{"formula": "InGe2Te", "sg": "P-3m1", "xc": "hybrid DFT (HSE06)", "computed direct band gap [eV]": 0.52, "computed Eg^SOC [eV]": 0.41}
{"formula": "Nb3V3O8", "sg": "P2/m", "case": "(001) facet", "xc": "r2SCAN+U", "IP [eV]": 2.59}
{"formula": "NiAs2O4", "sg": "P4_2/mbc", "case": "(110) facet", "xc": "r2SCAN+U", "surface energy γ [J m⁻²]": 0.36}
{"formula": "MgNb6O16", "sg": "P1", "case": "no spin", "xc": "DFT (r2SCAN)", "average volume per atom [A^3/atom]": 12.0}
{"formula": "Mg4Pd5Sn4", "sg": "P-43m", "case": "wavelength: 633, thickness: 10", "xc": "DFT (PBEsol)", "redness (a*)": 25, "b* component in CIE L*a*b* color space": 28, "chroma C*": 38, "flat-surface absorptance averaged over the solar spectrum [%]": 27, "light transmittance τv of a layer of thickness 10 nm under daylight illumination [%]": 71, "hyperbolic bandwidth [eV]": 0.00}
{"formula": "MgGa2Te2", "sg": "I4_1/amd", "xc": "r2SCAN+rVV10", "B0 [GPa]": 43}
{"formula": "Mg3Si2O5Cl4", "sg": "P31m", "xc": "r2SCAN+U+rVV10", "computed bandgap energy [eV]": 4.79}
{"formula": "Cs5AgSi3Te9", "sg": "P2_13", "xc": "r2SCAN+rVV10", "net magnetization [Bohr magnetons per atom]": 0.00}
{"formula": "AuAlSeS", "sg": "R3m", "xc": "DFT (r2SCAN)", "B0 [GPa]": 78}
{"formula": "elpasolite K2NaFeF6", "xc": "r2SCAN, quasi-harmonic to first order", "mean linear thermal expansion coefficient at room temperature from r2SCAN [ppm/°C]": 27.6, "r2SCAN-calculated mean Grüneisen constant at room temperature": 1.56, "thermal pressure coefficient αK_T at room temperature calculated with r²SCAN [MPa/K]": 3.97}
{"formula": "hexagonal WC", "xc": "DFT (r2SCAN)", "electrical resistivity at 300 K [μΩ cm]": 12.8, "measured": "resistivity 19.2 μΩ cm (printed as conductivity)"}
{"formula": "Al2Si5C5N2", "sg": "R3m", "xc": "r2SCAN+rVV10", "formation energy from the elements [eV atom⁻¹]": -0.68}
{"formula": "CsBaBi", "sg": "Pnma", "xc": "DD-r2SCANH with spin-orbit coupling", "bandgap difference (lowest direct − fundamental, DD-r2SCANH) [eV]": 0.00}
{"formula": "Ta4WRu", "sg": "Cmmm", "case": "(001) facet", "xc": "learned potential, on a structure that it relaxed and DFT didn't", "E_ads(H) from an ML potential on its own relaxed geometry without DFT relaxation [eV]": -0.93, "E_ads(O) from an ML potential on its own relaxed geometry without DFT relaxation [eV]": -2.22, "ΔΔE_ads(H − O) with both relaxation and energies from a machine-learning interatomic potential and no DFT relaxation [eV]": 1.29}
{"formula": "LiCa2Mg3", "sg": "P6_3/mmc", "xc": "DFT (r2SCAN)", "ρ_calc [g/cm³]": 1.58, "energy above the lowest-energy combination of other phases [meV/atom]": 1, "cohesion energy [eV atom⁻¹]": 1.92, "N(EF) [per eV per atom]": 0.63}
{"formula": "In3S2", "sg": "C2/m", "case": "temperature: 900, bands: hse06, carriers: holes, doping: 19", "xc": "strained cells' stresses (r2SCAN)", "P-wave modulus (AMSET input) [GPa]": 33}